Computed values

Task: estimate the HSE06 on r2SCAN geometries result for an In atom (neighbours O at 2.10, 2.15, 2.18, 2.23, 2.24 and 2.34 Å; nearest metal Ga at 2.98 Å; 4.17 Å from the defect) at interstitial H (charge 0; as H on metal; nearest metals Zn at 1.7 Å, In at 1.9 Å, Ga at 2.8 Å, Zn at 2.8 Å and In at 2.9 Å) in amorphous InGaZnO4 (remark: a learned potential made the glass; the structure isn't a minimum in HSE06; this method's Ga and In couplings were 30 to 70% too small in two measured radicals; the isotropic part lacks core polarization; this form is never the stable one in HSE06).
Answer: ¹¹⁵In isotropic hyperfine coupling constant -37.5 MHz, ¹¹⁵In hyperfine coupling tensor principal component (smallest in magnitude) -36.6 MHz, ¹¹⁵In HFCC (intermediate-magnitude principal component) -37.7 MHz and ¹¹⁵In hyperfine interaction along the principal axis of strongest coupling -38.3 MHz